Computed values

hybrid DFT (HSE06) predicts that Ta5NbN6 [P-62m] has a calculated energy band gap of 0.00 eV. hybrid DFT (HSE06) gives La₂InCu [Fm-3m, #225] a calculated energy band gap of 0.00 eV. hybrid DFT (HSE06) predicts that ScPt2In [Cmcm] has a calculated energy band gap of 0.00 eV. hybrid DFT (HSE06) gives B1 MgO a calculated energy band gap of 6.59 eV. Experimentally, MgO (Fm-3m) has a band gap of 7.8 eV (direct). SCAN gives Cs2InBr5 [P4/mmm] a calculated energy band gap of 2.39 eV. r²SCAN+D3(BJ) gives Tl₃InH₄S₄ [P1, #1] a calculated energy band gap of 1.06 eV. hybrid DFT (HSE06) predicts that CsKNa₂S₂ [P4mm, #99] has a calculated energy band gap of 3.30 eV. PBE0 gives B₃P₂Sb [P3m1, #156] a calculated energy band gap of 1.60 eV. hybrid DFT (HSE06) predicts that TaIn2F8 [C2/m] has a calculated energy band gap of 0.00 eV. DFT (LDA) gives CaPbTi₂O₆ [Pmm2, #25] a calculated energy band gap of 2.27 eV. HLE17 gives Pb₃Zn₂Se₅ [R3m, #160] a calculated energy band gap of 1.41 eV. PBEsol+SOC predicts that Zr₃PdZn₂ [P4mm, #99] has a calculated energy band gap of 0.00 eV. r²SCAN+rVV10 predicts that Sr₂AsCl [R-3m, #166] (biaxial ε∥ = +2%, (0001) plane) has a calculated energy band gap of 1.69 eV. PBEsol+DMFT gives NbVCl₆ [I4/mmm, #139] (remark: not the ground state) a calculated energy band gap of 0.00 eV. vdW-DF-cx predicts that NaCaLuF₆ [P3, #143] has a calculated energy band gap of 7.50 eV. hybrid DFT (HSE06) predicts that Y₆C₂NO₃ [C2/m, #12] has a calculated energy band gap of 0.00 eV. hybrid DFT (HSE06) gives Cs₂SrH₄ [I4/mmm, #139] a calculated energy band gap of 3.86 eV. DD-r²SCANH gives Mg₂Cd₂STe₃ [Cm, #8] (biaxial ε∥ = -1.2%, (001) plane) a calculated energy band gap of 2.56 eV. vdW-DF-cx gives NiZn₄Cu₂ [I4/mmm, #139] (at the lattice parameters of NiAu₄Cu₂) a calculated energy band gap of 0.00 eV. hybrid DFT (HSE06) gives CsCl-type ZnMn (at the lattice parameters of TaMn) a calculated energy band gap of 0.00 eV. DFT (r2SCAN) gives Nb₂W₂CN₃ [Pm, #6] a calculated energy band gap of 0.00 eV. hybrid DFT (HSE06) gives Ag₂CdGeS₂Se₂ [Fmm2, #42] (at the lattice parameters of Ag₂CdSiS₂Se₂) a calculated energy band gap of 1.25 eV. DFT-PBEsol gives ZrOTe [P4/nmm, #129] a calculated energy band gap of 0.50 eV. DD-r²SCANH gives orthorhombic LaYO₃ (biaxial ε∥ = +2.4%, (001) plane) a calculated energy band gap of 7.31 eV.